First-principles data

- baddeleyite-type HfO$_{2}$: Boltzmann equation in r2SCAN wave-like tunneling fraction of the lattice thermal conductivity at room temperature calculated with r2SCAN 2.87 %, ratio of maximum to minimum directional lattice thermal conductivity at room temperature from the Boltzmann transport equation with the r2SCAN functional 1.35, minimum principal component of κ$_{ph}$(300 K) from the BTE at the r²SCAN level 10.30 W/(m K), r2SCAN average phonon linewidth-to-frequency ratio at room temperature 1.4 %, mean κ$_{lat}$ at room temperature obtained by solving the phonon Boltzmann equation with r2SCAN force constants 12.35 W/(m K) [experiment: thermal conductivity 1.14 W/(m K) (monoclinic)]
- tetragonal scheelite VBiO$_{4}$ [I4$_{1}$/a, No. 88]: r2SCAN+rVV10 volumetric mass density 7.13 g/cm3, energy above the lowest-energy combination of other phases -72 meV per atom, energy of cohesion 5.32 eV atom⁻¹ [experiment: VBiO4 (pucherite, Pbcn): density 6.57 g/cm³]
- Sr$_{3}$SbBO$_{3}$ [P6$_{3}$/mmc, No. 194]: r²SCAN V/N 21.1 Å^3/atom
- Zn$_{5}$Rh$_{8}$B$_{4}$ [Cmmm, No. 65]: phonons alone in r2SCAN, at 300 K conduction-electron mean free path at room temperature calculated with r2SCAN plus any correction for spin-orbit interaction 14.8 nm, phonon-limited electrical resistivity at room temperature (r2SCAN, including any spin-orbit correction) 14.02 μΩ-cm
- CaAl9ZrO15(BO3) [P63/m]: r²SCAN total magnetic moment per atom 0.00 μ_B/atom
- Hf3Al3N [Fd-3m]: r²SCAN κ-weighted median phonon MFP (r2SCAN, BTE, 300 K) 59.5 nm, four-phonon scattering fraction for heat-carrying modes at room temperature from the Boltzmann transport equation with r2SCAN 2.8 %
- (01$\bar{1}$1) PbS$_{2}$ surface [P$\bar{3}$m1, No. 164]: r2SCAN+rVV10 surface energy σ 0.25 J/m2
- MoNbSr$_{2}$O$_{6}$ [C2/m, No. 12]: r2SCAN+rVV10 V/N 12.9 Å^3/atom
- Nb$_{2}$Ta$_{2}$C$_{3}$ [R$\bar{3}$m, No. 166]: r²SCAN G 161 GPa, E-modulus 405 GPa
- tetragonal AgIn2AsTe2 [I-4m2]: HSE06 calculated E$_{g}$^dir 0.49 eV, volumetric mass density 5.75 g/cm3, energy above the lowest-energy combination of other phases 13 meV per atom
- ScPdZn [Cmcm]: r²SCAN r2SCAN electron-phonon resistivity at room temperature in the lowest-resistivity direction, including any SOC correction 11.93 μΩ-cm
- BeCd$_{3}$O$_{4}$ [I$\bar{4}$2m, No. 121], temperature: 300: GGA-PBEsol lattice thermal conductivity κ$_{l}$ parallel to c at room temperature from Boltzmann transport calculations with the PBEsol functional 5.02 W/(m K)
- SnMg$_{3}$Cs$_{2}$P$_{4}$ [Ibam, No. 72]: G0W0 with spin-orbit coupling calculated E$_{g}$ 2.70 eV
- B4 MgS: r²SCAN volumetric mass density 2.06 g/cm3, energy above the lowest-energy combination of other phases 23 meV per atom, energy of cohesion 3.99 eV atom⁻¹ [experiment: MgS (Fm-3m): cohesive energy 4 eV per atom (from formation heats); MgS (cubic, Fm-3m): density 2.68 g/cm³ (theoretical density)]
- Ta$_{4}$Ba$_{3}$O$_{12}$ [Im$\bar{3}$m, No. 229], temperature: 300: Boltzmann equation in PBEsol (remark: without scattering by electrons; metallic, and in good metals electrons carry most of the heat; the lattice part leaves out scattering by electrons, so may be too high) average lattice thermal conductivity at room temperature from the Boltzmann transport equation (PBEsol) 11.39 W/(m K), lowest directional κ$_{L}$ at room temperature from the PBEsol phonon Boltzmann transport equation 11.39 W/(m K), PBEsol-BTE phonon thermal conductivity anisotropy factor (maximum/minimum) at room temperature 1.00
- (001) HgAg$_{2}$GeSe$_{4}$ surface [I$\bar{4}$2m, No. 121]: r²SCAN surface energy σ 0.22 J/m2